1. WSi2 (I4/mmm), 0.2 at.% excess W: r2SCAN + transition-state theory with r2SCAN vibrations (remark: this method missed its lab check on diffusion in compounds; may not be converged with the cell's size; a lower path may exist) activation energy for net-transport (non-tracer) diffusion of Si in the basal plane at 300 °C 1.33 eV, log10 of the mass-transport (not tracer) diffusion coefficient of Si in cm²/s at 100 °C in the basal plane -20.5, log10 of the mass-transport (not tracer) diffusion coefficient of Si in cm²/s at 300 °C in the basal plane -14.3, log10 of the mass-transport (not tracer) diffusion coefficient of Si in cm²/s at 400 °C in the basal plane -12.5, pre-exponential factor of the net-transport (non-tracer) diffusion coefficient of Si in the basal plane 0.002 cm²/s, activation volume of the non-tracer, net-transport diffusivity of Si within the ab plane 0.61 atomic volumes